Ta2Nb3V2B4C4 (Immm, No. 71) | r2SCAN | density: 9.01 g/cm³ | cohesive energy: 7.44 eV/atom | states at Fermi level: 0.187 per eV per atom
Au2Ti2Ta2N3 (R-3m, No. 166) | r2SCAN | energy of formation: -1.06 eV/atom